Computed values

At the r2SCAN level, ZrTl [Cmcm, No. 63] shows a D_calc of 10.49 g/cc, an E_coh per atom of 3.93 eV per atom and a density of states at the Fermi energy of 0.787 per eV per atom.
At the r2SCAN level, Ti2Ta2AlC3 [R-3m] shows a D_calc of 8.85 g/cc, an E_compound − E_competing phases of 4 meV per atom, an E_coh per atom of 7.29 eV per atom and a density of states at the Fermi energy of 0.24 per eV per atom.